DFT results

| Formula | Space group | Case | Theory | Remark | Result |
|---|---|---|---|---|---|
| ordered HfTe<sub>0.5</sub>Se<sub>0.5</sub> | Pmc2<sub>1</sub>, orthorhombic | - | optB86b-vdW | doubtful: it includes the strain energy of another functional's geometry | energy of formation -0.85 eV per atom |
| V<sub>4</sub>C<sub>2</sub>SnGe | P-3m1, trigonal | 2:2 superlattice | PET-MAD-S 1.6 (machine-learned potential) | - | volume 12.5 Å³ per atom |